When a freestanding polar orthorhombic (Pmn2_1) HfO2 (010) slab with 5 cation layers (hkl relative to a 3.4 Å × 5.1 Å × 3.8 Å cell, unpassivated) is calculated with r²SCAN+rVV10 (remark: not checked against measurements), the average bond length d_avg in cation layer 1 counted from the side where the vacuum level is higher is 2.063 Å, the average bond length d_avg in cation layer 2 counted from the side where the vacuum level is higher is 2.111 Å, the average bond length d_avg in cation layer 3 counted from the side where the vacuum level is higher is 2.121 Å, the average bond length d_avg in cation layer 4 counted from the side where the vacuum level is higher is 2.107 Å and the average bond length d_avg in cation layer 5 counted from the side where the vacuum level is higher is 2.034 Å.

When a substrate-free Hf0.5Zr0.5O2 film with a thickness of 2 cation layers, cut parallel to the (111) plane of the polar Pca21 crystal (P along c, Hf and Zr ordered on alternate planes, F substituted for 4 O per 45 Å² on each face, 2 F per O removed) is calculated with r²SCAN+rVV10 (remark: not checked against measurements; it may have no barrier to the lower form; only metastable), the average bond length in cation layer 1 from the positive polar surface is 2.104 Å and the average bond length in cation layer 2 from the positive polar surface is 2.089 Å.

We ran r²SCAN+rVV10 on a Pbcn ZrO2 (110) slab in vacuum (4 cation layers) (Miller indices referred to a 5.0 × 5.6 × 5.2 Å cell, 2 H2O adsorbed per 39 Å² surface cell on each side) (remark: not checked against measurements; the Pbcn crystal isn't quite a minimum; it may have no barrier to the lower form; only metastable) and found that its average nearest-neighbour bond length in cation plane 1 counted inwards from the surface (mean of upper and lower faces) is 2.117 Å and its average nearest-neighbour bond length in cation plane 2 counted inwards from the surface (mean of upper and lower faces) is 2.132 Å.